First-principles data

According to r²SCAN, K2Si4O9 (P63/m) has a mean Bader effective charge QB of K of 0.88 e, a mean Bader effective charge QB of Si of 3.34 e and a mean Bader effective charge QB of O of -1.68 e. According to r2SCAN+rVV10, monoclinic C5H5CdIN6O (P21/c, no. 14) has a mean Bader effective charge QB of Cd of 1.23 e, a mean Bader effective charge QB of C of 0.68 e, a mean Bader effective charge QB of O of -1.24 e, a mean Bader effective charge QB of N of -0.73 e, a mean Bader effective charge QB of H of 0.32 e and a mean Bader effective charge QB of I of -0.58 e. At the r²SCAN level, orthorhombic AuGe (Fddd, no. 70) shows a mean Bader effective charge QB of Au of -0.51 e and a mean Bader effective charge QB of Ge of 0.51 e. According to r²SCAN, orthorhombic BaCaAuZn (Amm2, no. 38) has a mean Bader effective charge QB of Ba of 1.09 e, a mean Bader effective charge QB of Ca of 1.32 e, a mean Bader effective charge QB of Au of -1.66 e and a mean Bader effective charge QB of Zn of -0.75 e. According to r²SCAN, monoclinic CaMg3Rh (P21/m, no. 11) has a mean Bader effective charge QB of Ca of 1.31 e, a mean Bader effective charge QB of Mg of 0.72 e and a mean Bader effective charge QB of Rh of -3.48 e. At the r²SCAN level, hexagonal LaCo6As4 (P-6m2, no. 187) shows a mean Bader effective charge QB of La of 1.47 e, a mean Bader effective charge QB of Co of 0.16 e and a mean Bader effective charge QB of As of -0.60 e. At the r²SCAN level, tetragonal Ti2VRu (P4/mmm, no. 123) shows a mean Bader effective charge QB of Ti of 1.15 e, a mean Bader effective charge QB of V of -0.49 e and a mean Bader effective charge QB of Ru of -1.80 e. According to r2SCAN+rVV10, rhombohedral sodium lanthanum sulfide (NaLaS2) (R-3m, no. 166) has a mean Bader effective charge QB of Na of 0.87 e, a mean Bader effective charge QB of La of 1.91 e and a mean Bader effective charge QB of S of -1.39 e. According to r²SCAN, CaW2Al4 (I4/mmm) has a mean Bader effective charge QB of Ca of 1.28 e, a mean Bader effective charge QB of W of -1.53 e and a mean Bader effective charge QB of Al of 0.45 e. According to r²SCAN, ZrO2 (Pca21) has a mean Bader effective charge QB of Zr of 2.69 e and a mean Bader effective charge QB of O of -1.35 e. According to r²SCAN, K3La(AsO4)2 (P21) has a mean Bader effective charge QB of K of 0.87 e, a mean Bader effective charge QB of La of 2.27 e, a mean Bader effective charge QB of As of 2.77 e and a mean Bader effective charge QB of O of -1.30 e. At the r²SCAN level, tetragonal Gd2InGe2 (P4/mbm, no. 127) shows a mean Bader effective charge QB of Gd of 1.43 e, a mean Bader effective charge QB of In of -0.36 e and a mean Bader effective charge QB of Ge of -1.25 e. At the r²SCAN level, K2MgWO2(PO4)2 (P1) shows a mean Bader effective charge QB of K of 0.89 e, a mean Bader effective charge QB of Mg of 1.78 e, a mean Bader effective charge QB of W of 3.15 e, a mean Bader effective charge QB of P of 3.87 e and a mean Bader effective charge QB of O of -1.45 e. According to r²SCAN, hexagonal YScZn4 (P6/mmm, no. 191) has a mean Bader effective charge QB of Y of 1.69 e, a mean Bader effective charge QB of Sc of 1.51 e and a mean Bader effective charge QB of Zn of -0.80 e. According to r²SCAN, cubic MgRhCuAg (F-43m, no. 216) has a mean Bader effective charge QB of Mg of 1.59 e, a mean Bader effective charge QB of Rh of -1.02 e, a mean Bader effective charge QB of Cu of -0.01 e and a mean Bader effective charge QB of Ag of -0.56 e. At the r²SCAN level, hexagonal ordered Sc2CTe0.5Se0.5 (P-6m2, no. 187) shows a mean Bader effective charge QB of Sc of 1.72 e, a mean Bader effective charge QB of C of -2.21 e, a mean Bader effective charge QB of Te of -1.11 e and a mean Bader effective charge QB of Se of -1.34 e. According to r²SCAN, tetragonal Ca3Rh2Cu (P4/mmm, no. 123) has a mean Bader effective charge QB of Ca of 1.27 e, a mean Bader effective charge QB of Rh of -1.41 e and a mean Bader effective charge QB of Cu of -0.98 e. According to r²SCAN, tetragonal ZnCrIrO6 (P42nm, no. 102) has a mean Bader effective charge QB of Zn of 1.46 e, a mean Bader effective charge QB of Cr of 2.08 e, a mean Bader effective charge QB of Ir of 2.25 e and a mean Bader effective charge QB of O of -0.97 e. At the r²SCAN level, La3Zn2In (P4/mmm) shows a mean Bader effective charge QB of La of 1.14 e, a mean Bader effective charge QB of Zn of -1.13 e and a mean Bader effective charge QB of In of -1.15 e. According to r²SCAN, Ni2RuIr (I-4m2) has a mean Bader effective charge QB of Ni of 0.14 e, a mean Bader effective charge QB of Ru of 0.14 e and a mean Bader effective charge QB of Ir of -0.42 e. At the r²SCAN level, InGaSn (Fmmm) shows a mean Bader effective charge QB of In of 0.16 e, a mean Bader effective charge QB of Ga of -0.18 e and a mean Bader effective charge QB of Sn of 0.03 e. At the r²SCAN level, orthorhombic Pd6Zn5Al (Immm, no. 71) shows a mean Bader effective charge QB of Pd of -0.69 e, a mean Bader effective charge QB of Zn of 0.45 e and a mean Bader effective charge QB of Al of 1.86 e. According to r2SCAN+rVV10, triclinic C15H13FN2O3 (P-1, no. 2) has a mean Bader effective charge QB of C of 0.26 e, a mean Bader effective charge QB of H of 0.18 e, a mean Bader effective charge QB of O of -1.25 e, a mean Bader effective charge QB of N of -0.90 e and a mean Bader effective charge QB of F of -0.70 e. At the r²SCAN level, tetragonal SrY2Mg (P4mm, no. 99) shows a mean Bader effective charge QB of Sr of 1.02 e and a mean Bader effective charge QB of Mg of -1.05 e.